half-Heusler TiPtGe, Na at the Pt position, 1 in 8 / HSE06 (remark: doubtful: the k-mesh, or the interpolation on it, may be too coarse) / theoretical gap between the highest occupied and lowest unoccupied levels 0.202 eV
zinc-blende TiC in F-43m, neutral Cu interstitial, 54-atom cell / PBEsol / theoretical gap between the highest occupied and lowest unoccupied levels 0.000 eV
zinc aluminate spinel in Fd-3m, Au at the Al position, 1 in 16 / optB86b-vdW / theoretical gap between the highest occupied and lowest unoccupied levels 0.656 eV
Ca2CrPO7 in Cm, neutral vacant O site (site 2 of 5), 33-atom cell / HSE06 / theoretical gap between the highest occupied and lowest unoccupied levels 2.231 eV / net spin magnetic moment per cell 3 μ_B / largest on-site spin moment 1.161 μ_B
Ga8Se3S5 in P1, Cl at the Se position (site 1 of 3), 1 in 6 / HSE06+D3(BJ) (remark: doubtful) / theoretical gap between the highest occupied and lowest unoccupied levels 0.000 eV / net spin magnetic moment per cell 0.500 μ_B / largest on-site spin moment 0.053 μ_B
SnGe4S4Se in Cm, neutral vacant Ge site (site 1 of 4), 30-atom cell / revTPSS / theoretical gap between the highest occupied and lowest unoccupied levels 0.000 eV
HP3-silicon disulfide, Cr at the Si position, 1 in 8 / HSE06 / theoretical gap between the highest occupied and lowest unoccupied levels 1.612 eV
BaAl in R-3m, Si at the Al position, 1 in 14 / HSE06 (remark: doubtful) / theoretical gap between the highest occupied and lowest unoccupied levels 0.000 eV
CuBiO2 in Immm, P substituting for O, 1 in 16 / r2SCAN+rVV10 / theoretical gap between the highest occupied and lowest unoccupied levels 0.188 eV
K2NiBr5 in I4mm, S at the Br position (5-fold site), 1 in 20 / r2SCAN / theoretical gap between the highest occupied and lowest unoccupied levels 0.094 eV
Rb2K4SbBi in P-6m2, Sr at the Rb position (next to 3 Bi and 6 K), 25% Sr / BEEF-vdW / theoretical gap between the highest occupied and lowest unoccupied levels 0.000 eV
As2S5 (arsenic(V) sulfide) in Fdd2, Cl at the S position (next to 2 As), 1 in 30 / PBE0 / theoretical gap between the highest occupied and lowest unoccupied levels 2.588 eV / net spin magnetic moment per cell 1 μ_B / largest on-site spin moment 0.359 μ_B
TiAgF6 in P-1, neutral vacant Ag site, 32-atom cell / HSE06 (remark: doubtful: the run may have ended in a false, metastable or unconverged electronic or spin state) / theoretical gap between the highest occupied and lowest unoccupied levels 0.000 eV
Ba3SiO5 (tribarium silicate) in I4/mcm, Ru at the Si position, 1 in 4 / r2SCAN+D3(BJ)-ATM / theoretical gap between the highest occupied and lowest unoccupied levels 0.588 eV
AgSbS2 (silver antimony sulfide) in P-1, Mn at the Ag position (2-fold site), 1 in 8 / WC / theoretical gap between the highest occupied and lowest unoccupied levels 0.337 eV
SnSi15 in Cm / TM / theoretical gap between the highest occupied and lowest unoccupied levels 0.000 eV